Computed values

formula  space group  case  method  remark  result
BaBi2O6  C2/c  -  N12  -  reciprocal of the direction-averaged inverse hole effective mass 2.220 m0
face-centered cubic Ar  -  -  DFT (r2SCAN)  doubtful  reciprocal of the direction-averaged inverse hole effective mass 3.552 m0
PbI2  -  sheet  WC  -  reciprocal of the direction-averaged inverse hole effective mass 1.137 m0
Hg2Mg3S4Se  R3m  -  WC  -  reciprocal of the direction-averaged inverse hole effective mass 0.274 m0
C2N4Sn  Pn-3m  -  DFT (PBEsol)  doubtful  reciprocal of the direction-averaged inverse hole effective mass 1.922 m0
C18H18Cl2N2O2  P-1  -3% biaxial strain in the (010) plane, other dimensions held  r²SCAN+rVV10  -  reciprocal of the direction-averaged inverse hole effective mass 2.542 m0; energy difference ΔE with respect to the unstrained lattice 1.778 meV per atom; half-trace of the in-plane stress tensor (compression negative) -1.166 GPa
C3H6N6O5  P21/c  at 6 GPa  PBEsol+D3(BJ)  -  reciprocal of the direction-averaged inverse hole effective mass 5.741 m0
AlGeS3  P-31m  -  rev-vdW-DF2  -  reciprocal of the direction-averaged inverse hole effective mass 0.970 m0; Hill shear modulus 19.20 GPa; Young's modulus (Voigt–Reuss–Hill average) 49.47 GPa; elastic stiffness c11 149.8 GPa; elastic stiffness c12 37.99 GPa
ZnAl4As4Se  R3m  -  MS2  -  reciprocal of the direction-averaged inverse hole effective mass 0.361 m0
BiISr2  R-3m  -  mBJ  -  reciprocal of the direction-averaged inverse hole effective mass 0.582 m0
Hg3I3Sb  Pm  -  DFT (PBEsol)  doubtful: the gap is so narrow that the bands may be inverted  reciprocal of the direction-averaged inverse hole effective mass 0.057 m0
WSBr4  P-1  -  HSE06+D3  doubtful  reciprocal of the direction-averaged inverse hole effective mass 3.417 m0
BrO6SrTl  P312  -  MS2  doubtful  reciprocal of the direction-averaged inverse hole effective mass 8.274 m0
CaK2Se4Ti  P1  -  DFT (r2SCAN)  -  reciprocal of the direction-averaged inverse hole effective mass 0.710 m0; energy relative to the ordered P2/m structure -20.65 meV per atom
C18H16N2O4  P-1  -3% biaxial strain in the (100) plane, other dimensions held  r²SCAN+D3(BJ)  doubtful  reciprocal of the direction-averaged inverse hole effective mass 4.848 m0
C6H6INO  P2_1  at 1.5 GPa  r²SCAN+D3(BJ)  doubtful: the cell isn't fully relaxed  reciprocal of the direction-averaged inverse hole effective mass 1.364 m0